Calculations on Li4B3C5 (#35) with r2SCAN yield a formation energy from the elements of -0.34 eV/atom.
With r2SCAN, we obtain for WZr2N2 (#139) a formation energy from the elements of -1.52 eV/atom.
With r2SCAN, we obtain for Cd3Li2GeTe3Se3 (#1) a formation energy from the elements of -0.71 eV/atom.
With r2SCAN, we obtain for Fe3N (#20) a formation energy from the elements of -0.02 eV/atom.
With r2SCAN, we obtain for Sc3C4 (#71) a formation energy from the elements of -0.50 eV/atom.
With r2SCAN, we obtain for Ti2GeO6 (#58) a formation energy from the elements of -2.82 eV/atom.
Calculations on AlSbO4 (#13) with r2SCAN yield a formation energy from the elements of -2.30 eV/atom.
Calculations on InCdSbTe (#160) with r2SCAN yield a formation energy from the elements of -0.39 eV/atom.
Calculations on Ti2O3 (#62) with r2SCAN+U yield a formation energy from the elements of -3.06 eV/atom. In the lab, Ti2O3 (corundum, R-3c) shows a formation enthalpy of -1537 kJ/mol.
With r2SCAN+U+rVV10, we obtain for V2O5 (#62) a formation energy from the elements of -2.24 eV/atom. In the lab, V2O5 (Pmmn) shows a formation enthalpy of -373 kcal/mol (298 K).
With r2SCAN, we obtain for FeCa3Sb (#221) a formation energy from the elements of 0.06 eV/atom.
With r2SCAN, we obtain for Sr4IrIn (C2/c) a formation energy from the elements of -0.32 eV/atom.
With r2SCAN, we obtain for Ga4CdP4S (#160) a formation energy from the elements of -0.56 eV/atom.
Calculations on Nb2TaTi4C2N5 (#166) with r2SCAN yield a formation energy from the elements of -1.45 eV/atom.
Calculations on K7CN2 (#12) with PBEsol yield a formation energy from the elements of -0.22 eV/atom.
Calculations on CoAuO2 (P63/mmc) with r2SCAN+U yield a formation energy from the elements of -0.86 eV/atom.